ZrCp(NMe2)3 adsorbed on bare α-quartz SiO2(0001), closed by siloxane bridges, coverage 0.70 per nm², intact by rev-vdW-DF2//r²SCAN+rVV10 (remark: not checked against measurements) => E_ads (negative for stable adsorption) -0.57 eV
trifluoroacetylacetone (enol) adsorbed on Si(100)-(2×1), with one H on each dimer atom, coverage 0.85 per nm², intact by ωB97M-V//r²SCAN+rVV10 (remark: not checked against measurements; at best metastable, as a reacted form is lower in r2SCAN+rVV10) => E_ads (negative for stable adsorption) -0.46 eV
Hf(NEtMe)4 adsorbed on bare monoclinic HfO2(-111), coverage 0.76 per nm², intact by ωB97M-V//r²SCAN+rVV10 (remark: not checked against measurements) => E_ads (negative for stable adsorption) -4.17 eV
NMe3 adsorbed on hydroxylated α-Al2O3(0001), with 15.3 bridging OH per nm², coverage 0.73 per nm², intact by r²SCAN+rVV10 (remark: not checked against measurements) => E_ads (negative for stable adsorption) -0.65 eV